DFT results

Formula  Space group  System  Method  Result
Ga4NP3  P3m1  -1% uniaxial strain along [1-100]  EV93  reflectance R at λ = 589 nm 27.79 %; real refractive index (589 nm) 3.217; k at 589 nm 0.193; real refractive index (193 nm) 1.815; k at 193 nm 2.757
trigonal InAl5P2As4  P3m1, no. 156  +1% [1-100] uniaxial strain  evGW@r2SCAN  computed bandgap 1.33 eV
orthorhombic Pt3Se  Cmcm, no. 63  -  AM05  density of electronic states g(E) within roughly 0.2 eV on either side of the Fermi level 0.720 states/eV per atom
orthorhombic Al2MnGe  Cmcm, no. 63  -  optB86b-vdW  net spin moment 0.10 Bohr magnetons per atom